DFT results

According to r2SCAN, an O atom (bonded to 2 In and 1 Zn; to 3 In and 1 Zn without the defect; 1.71 Å from the defect) at interstitial H (charge +1; as a hydroxyl; nearest metals Zn at 2.3 Å, In at 2.6 Å, In at 2.6 Å, Zn at 2.6 Å and In at 3.0 Å) in amorphous In-Ga-Zn oxide (In:Ga:Zn = 4:2:3) (remark: such values missed their lab check; a learned potential made the glass; the structure isn't a minimum in HSE06; includes a lasting rearrangement of the glass) has a nuclear quadrupole coupling constant C_Q of ¹⁷O of 3.73 MHz and a quadrupole asymmetry parameter η of 0.50.

According to r2SCAN, an O atom (bonded to 1 Ga and 2 Zn; 3.12 Å from the defect) at an O vacancy holding one H (charge +1; as H on metal; the missing O was bonded to 1 In and 2 Ga; nearest metals Ga at 1.5 Å, Ga at 2.0 Å, In at 2.5 Å, In at 3.2 Å and Ga at 3.6 Å) in amorphous InGaZnO4 quenched at 3 K/ps (remark: such values missed their lab check; a learned potential made the glass; includes a lasting rearrangement of the glass) has a nuclear quadrupole coupling constant C_Q of ¹⁷O of 4.71 MHz and a quadrupole asymmetry parameter η of 0.31.

At the LAK on r2SCAN geometries level, an O atom (bonded to 3 In and 1 Zn; 2.47 Å from the defect) at interstitial H (charge -1; as H on metal; nearest metals Zn at 1.7 Å, In at 2.0 Å, Zn at 2.7 Å, In at 2.8 Å and In at 3.2 Å) in amorphous In-Zn-O with In:Zn = 2:1 (remark: such values missed their lab check; a learned potential made the glass; usually not the lowest form at this charge) shows a nuclear quadrupole coupling constant C_Q of ¹⁷O of 2.74 MHz.

According to HSE06 on r2SCAN geometries, an O atom (bonded to 3 Ga; 2.24 Å from the defect) at an O vacancy (charge 0; the missing O was bonded to 3 Ga; nearest metals Ga at 1.1 Å, Ga at 1.7 Å, Ga at 2.6 Å, Ga at 3.1 Å and Ga at 3.5 Å) in a-Ga2O3 (remark: such values missed their lab check; a learned potential made the glass) has a nuclear quadrupole coupling constant C_Q of ¹⁷O of 6.63 MHz.

At the HSE06 on r2SCAN geometries level, an O atom (bonded to 2 Ga and 1 Zn at 1.84 to 1.93 Å) in amorphous Ga-Zn-O with Ga:Zn = 2:1 (defect-free, quenched sample 1) (remark: such values missed their lab check; a learned potential made the glass) shows a nuclear quadrupole coupling constant C_Q of ¹⁷O of 5.60 MHz.

According to LAK on r2SCAN geometries, an O atom (bonded to 1 In, 1 Ga and 1 Zn; 3.39 Å from the defect) at interstitial H (charge +1; as a hydroxyl; nearest metals Ga at 2.4 Å, Zn at 2.6 Å, In at 2.6 Å, Ga at 2.7 Å and Zn at 2.9 Å) in amorphous In-Ga-Zn oxide (In:Ga:Zn = 1:3:2) (remark: such values missed their lab check; a learned potential made the glass) has a nuclear quadrupole coupling constant C_Q of ¹⁷O of 5.86 MHz.

At the r2SCAN level, an O atom (bonded to 4 In; 3.81 Å from the defect) at an O vacancy holding one H (charge +1; as H on metal; the missing O was bonded to 3 In; nearest metals In at 2.1 Å, In at 2.3 Å, In at 3.1 Å, In at 3.7 Å and In at 3.9 Å) in amorphous In2O3 (remark: such values missed their lab check; a learned potential made the glass; includes a lasting rearrangement of the glass; the sign means little, as η is near 1) shows a nuclear quadrupole coupling constant C_Q of ¹⁷O of 2.69 MHz and a quadrupole asymmetry parameter η of 0.95.

According to r2SCAN, an O atom (bonded to 2 Ga and 1 Zn at 1.85 to 1.99 Å) in amorphous Ga-Zn-O with Ga:Zn = 1:1 (defect-free, quenched sample 1) (remark: such values missed their lab check; a learned potential made the glass) has a nuclear quadrupole coupling constant C_Q of ¹⁷O of -5.05 MHz and a quadrupole asymmetry parameter η of 0.69.

At the HSE06 on r2SCAN geometries level, an O atom (bonded to 2 In and 2 Ga; 3.12 Å from the defect) at an O vacancy holding one H (charge +1; as H on metal; the missing O was bonded to 2 In and 1 Ga; nearest metals Ga at 1.9 Å, In at 2.0 Å, In at 2.1 Å, Ga at 3.4 Å and In at 3.6 Å) in amorphous In-Ga-O with In:Ga = 2:1 (remark: such values missed their lab check; a learned potential made the glass) shows a nuclear quadrupole coupling constant C_Q of ¹⁷O of 3.15 MHz.

At the LAK on r2SCAN geometries level, an O atom (bonded to 3 In and 1 Ga at 1.98 to 2.18 Å) in amorphous In-Ga-Zn-O (In:Ga:Zn = 3:1:1) (defect-free, quenched sample 4) (remark: such values missed their lab check; a learned potential made the glass) shows a nuclear quadrupole coupling constant C_Q of ¹⁷O of 1.68 MHz.

At the LAK on r2SCAN geometries level, an O atom (bonded to 4 In; 2.36 Å from the defect) at an O vacancy (charge +2; the missing O was bonded to 4 In; nearest metals In at 2.1 Å, In at 2.4 Å, In at 2.5 Å, In at 2.6 Å and Zn at 3.7 Å) in amorphous In-Ga-Zn-O (In:Ga:Zn = 5:1:3) (remark: such values missed their lab check; a learned potential made the glass) shows a nuclear quadrupole coupling constant C_Q of ¹⁷O of 2.36 MHz.

At the LAK on r2SCAN geometries level, an O atom (bonded to 2 In, 1 Ga and 1 Zn; 2.38 Å from the defect) at an O vacancy holding one H (charge +1; as H on metal; the missing O was bonded to 1 In, 1 Ga and 1 Zn; nearest metals Ga at 1.6 Å, Zn at 2.0 Å, In at 2.4 Å, Zn at 3.5 Å and Zn at 3.7 Å) in amorphous In-Ga-Zn-O (In:Ga:Zn = 2:1:2) (remark: such values missed their lab check; a learned potential made the glass) shows a nuclear quadrupole coupling constant C_Q of ¹⁷O of 2.44 MHz.

At the r2SCAN with semicore states level, an O atom (bonded to 1 Ga and 2 Zn at 1.85 to 1.99 Å) in amorphous In-Ga-Zn oxide (In:Ga:Zn = 5:1:6) (defect-free, quenched sample 2) (remark: such values missed their lab check; a learned potential made the glass; the sign means little, as η is near 1) shows a nuclear quadrupole coupling constant C_Q of ¹⁷O of 2.28 MHz.

At the LAK on r2SCAN geometries level, an O atom (bonded to 3 In and 1 Zn; 2.71 Å from the defect) at an O vacancy holding one H (charge +1; as H on metal; the missing O was bonded to 3 In; nearest metals In at 2.0 Å, In at 2.3 Å, In at 2.5 Å, Zn at 3.6 Å and In at 3.7 Å) in amorphous In-Ga-Zn-O (In:Ga:Zn = 3:1:2) (remark: such values missed their lab check; a learned potential made the glass) shows a nuclear quadrupole coupling constant C_Q of ¹⁷O of -1.85 MHz.

At the r2SCAN level, an O atom (bonded to 1 In and 3 Zn at 2.00 to 2.17 Å) in amorphous In-Zn-O with In:Zn = 1:3 (defect-free, quenched sample 2) (remark: such values missed their lab check; a learned potential made the glass) shows a nuclear quadrupole coupling constant C_Q of ¹⁷O of 3.00 MHz and a quadrupole asymmetry parameter η of 0.48.

At the r2SCAN level, an O atom (bonded to 1 In, 1 Ga and 1 Zn; 2.77 Å from the defect) at interstitial H (charge -1; as a hydroxyl; nearest metals Zn at 2.3 Å, In at 2.6 Å, Ga at 2.7 Å, In at 2.8 Å and Ga at 2.8 Å) in amorphous In-Ga-Zn-O (In:Ga:Zn = 1:1:4) (remark: such values missed their lab check; a learned potential made the glass; it may ionize in a larger cell; metals trap two of the electrons, and in HSE06 such forms are almost never as stable as charge +1) shows a nuclear quadrupole coupling constant C_Q of ¹⁷O of 4.61 MHz and a quadrupole asymmetry parameter η of 0.52.

According to r2SCAN, an O atom (bonded to 4 In at 2.14 to 2.24 Å) in amorphous In-Ga-Zn-O (In:Ga:Zn = 10:1:1) (defect-free, quenched sample 2) (remark: such values missed their lab check; a learned potential made the glass) has a nuclear quadrupole coupling constant C_Q of ¹⁷O of -2.54 MHz and a quadrupole asymmetry parameter η of 0.47.

At the LAK on r2SCAN geometries level, an O atom (bonded to 2 In and 2 Zn at 1.95 to 2.30 Å) in amorphous In-Zn-O with In:Zn = 5:1 (defect-free, quenched sample 1) (remark: such values missed their lab check; a learned potential made the glass) shows a nuclear quadrupole coupling constant C_Q of ¹⁷O of 1.34 MHz.

According to HSE06 on r2SCAN geometries, an O atom (bonded to 1 Ga and 2 Zn; to 1 In, 1 Ga and 2 Zn without the defect; 2.64 Å from the defect) at interstitial H (charge -1; as a hydroxyl; nearest metals In at 2.5 Å, Zn at 2.6 Å, Ga at 2.6 Å, In at 2.6 Å and In at 3.0 Å) in amorphous In-Ga-Zn oxide (In:Ga:Zn = 2:1:1) (remark: such values missed their lab check; a learned potential made the glass; it may ionize in a larger cell; metals trap two of the electrons, and in HSE06 such forms are almost never as stable as charge +1; includes a lasting rearrangement of the glass) has a nuclear quadrupole coupling constant C_Q of ¹⁷O of 5.09 MHz.

At the r2SCAN level, an O atom (bonded to 2 In and 2 Zn; 3.96 Å from the defect) at interstitial H (charge +1; as a hydroxyl; nearest metals Zn at 2.5 Å, In at 2.6 Å, Ga at 2.6 Å, In at 2.7 Å and In at 3.0 Å) in amorphous In-Ga-Zn-O (In:Ga:Zn = 4:1:1) (remark: such values missed their lab check; a learned potential made the glass) shows a nuclear quadrupole coupling constant C_Q of ¹⁷O of -2.32 MHz and a quadrupole asymmetry parameter η of 0.35.

According to LAK on r2SCAN geometries, an O atom (bonded to 3 Ga; 3.35 Å from the defect) at an O vacancy (charge 0; the missing O was bonded to 2 Ga and 1 Zn; nearest metals Ga at 1.5 Å, Ga at 1.6 Å, Zn at 2.1 Å, Zn at 3.4 Å and Ga at 3.5 Å) in amorphous In-Ga-Zn-O (In:Ga:Zn = 1:2:1) (remark: such values missed their lab check; a learned potential made the glass) has a nuclear quadrupole coupling constant C_Q of ¹⁷O of 5.42 MHz.

At the HSE06 on r2SCAN geometries level, an O atom (bonded to 2 In, 1 Ga and 1 Zn; 3.96 Å from the defect) at interstitial H (charge -1; as H on metal; nearest metals In at 1.7 Å, Ga at 2.5 Å, Ga at 2.6 Å, Zn at 3.2 Å and Ga at 3.3 Å) in amorphous In-Ga-Zn oxide (In:Ga:Zn = 2:2:1) (remark: such values missed their lab check; a learned potential made the glass; usually not the lowest form at this charge; includes a lasting rearrangement of the glass) shows a nuclear quadrupole coupling constant C_Q of ¹⁷O of -2.82 MHz.

According to HSE06 on r2SCAN geometries, an O atom (bonded to 3 Ga; 3.80 Å from the defect) at interstitial H (charge -1; as H on metal; nearest metals Ga at 1.7 Å, Ga at 1.8 Å, Ga at 2.3 Å, Ga at 2.8 Å and In at 3.3 Å) in amorphous In-Ga-O with In:Ga = 1:5 (remark: such values missed their lab check; a learned potential made the glass; usually not the lowest form at this charge) has a nuclear quadrupole coupling constant C_Q of ¹⁷O of 5.62 MHz.

At the LAK on r2SCAN geometries level, an O atom (bonded to 3 In; 2.70 Å from the defect) at interstitial H (charge +1; as a hydroxyl; nearest metals Zn at 2.4 Å, In at 2.8 Å, Zn at 2.8 Å, Zn at 2.8 Å and In at 2.9 Å) in amorphous In-Zn-O with In:Zn = 1:5 (remark: such values missed their lab check; a learned potential made the glass; includes a lasting rearrangement of the glass; the sign means little, as η is near 1) shows a nuclear quadrupole coupling constant C_Q of ¹⁷O of -3.68 MHz.